Calculated properties

r2SCAN, harmonic run on SrZnPH in P4/nmm finished: ⟨F⟩_Sr (r²SCAN) = 84 N/m